DFT results

pristine W(110), reaction Hf(NMe2)4 → C8H23HfN4* + H* (by C-H scission; Hf(NMe2)4 = tetrakis(dimethylamido)hafnium) at a full inhibitor layer of acetic acid (bound by AcOH → C2H3O2* + ½ H2; 7.4 per nm²), less one molecule per cell,, simulation cell cross-section 1.48 nm²
functional: optB88-vdW//r²SCAN+rVV10
remark: not checked against measurements; a product has no bond to the surface, and might desorb
E(adsorbed products) − E(separated reactants): 0.98 eV

reaction Si3H8* + Br* → SiH3SiH2SiH2* + HBr* on Si-terminated C54-TiSi2(111) precovered with 8.8 Br per nm², cell cross-section 1.36 nm^2
functional: rev-vdW-DF2
remark: not checked against measurements; the surface itself rearranges; the layer rearranges into a lower form than its reference; it may split as it lands; an adsorbed state may be short-lived; the layer rearranges into a higher form than its reference, and a lower one may exist; the layer has a lower arrangement that the search missed; the search may have missed a lower arrangement of the layer; may include a further rebuilding of the surface; the layer is metastable
energy of reaction with all species adsorbed separately: 1.02 eV

*Al(C$_{2}$H$_{5}$)$_{3}$Cl + *RuCl(CO)$_{3}$ → *Al(C$_{2}$H$_{5}$)$_{2}$Cl + *Ru(C$_{2}$H$_{5}$)Cl(CO)$_{3}$ on Al-terminated RuAl(100)
functional: rev-vdW-DF2
remark: this method puts whole depositions too far uphill; a pose with a barely broken bond is lower
energy of reaction with all species adsorbed separately: 0.20 eV

reaction Mo((CH3)3CN)2(N(CH3)2)* → Mo((CH3)3CN)2* + N(CH3)2* on Si-terminated tetragonal MoSi2(112)
functional: rev-vdW-DF2
remark: this method puts whole depositions too far uphill
energy of reaction with all species adsorbed separately: -0.67 eV